Calculations on the (101) face of Sc4Te4Se (C2/m, #12) (top layer Sc4Te4Se, then Sc4Te4Se) with r2SCAN+rVV10 yield a γ_surf of 0.5 J/m². With r2SCAN meta-GGA, we obtain for the (001) face of AgSrSeF (P4/nmm, #129) (top layer a half-occupied layer of Ag, then Se) a γ_surf of 0.8 J/m². With r2SCAN+rVV10, we obtain for the (100) face of AuP10 (P-1, #2) (top layer 2 P, then 2 P and AuP) a γ_surf of 0.3 J/m². With r2SCAN meta-GGA, we obtain for the (100) face of UNaP3O11 (P21/c, #14) (top layer 2 O, then O) a γ_surf of 0.6 J/m².